La2Pt2Ag3 [C2/m] | DFT-r2SCAN | volume: 22.2 Å³ per atom
SrCaAu4Sn2 [R-3m] | DFT-r2SCAN | volume: 23.1 Å³ per atom
Mg$_{2}$Pd$_{3}$In$_{3}$ [P6$_{3}$/mcm] | DFT-r2SCAN | volume: 18.5 Å³ per atom
RbGdMnS$_{3}$ [Cmcm] | r2SCAN+rVV10 | volume: 26.1 Å³ per atom